{"formula": "scheelite-type potassium pertechnetate", "sg": "I4_1/a", "case": "O-site vacancy", "xc": "r²SCAN with HSE06 band edges", "remark": "further charges may be stable", "zero-phonon energy for hole capture at a centre of charge 0 [eV]": 2.95, "E_rel (h⁺ capture at q = 0) [eV]": 1.12, "mean energy of the phonons coupled to hole capture by a centre of charge 0 [meV]": 31, "classical activation barrier to radiationless hole capture at a centre of charge 0 [eV]": 0.75, "luminescence band maximum for radiative capture of a hole by the defect with charge 0 [eV]": 1.83, "PL band width W(300 K) for hole capture by the 0 state [eV]": 0.60}
{"formula": "güggenite (Cu2MgO3)", "case": "(100) slab, Cu2MgO3-terminated, with Cu2MgO3 beneath", "xc": "DFT-r2SCAN", "surface energy γ [J m⁻²]": 1.15}
{"formula": "Bi3FeO6", "sg": "Cmc21", "case": "(100) surface, ending in Bi over O", "xc": "r²SCAN+U", "outward displacement of the outermost Bi atoms relative to the slab centre [Å]": -0.19}
{"formula": "Pr2MoB2O9", "sg": "P-1", "case": "F on O's site, site 2i at 0.36 0.06 0.38, in the growth that favours it most", "xc": "r²SCAN with HSE06 band edges", "formation energy with the Fermi level at midgap [eV]": 0.54}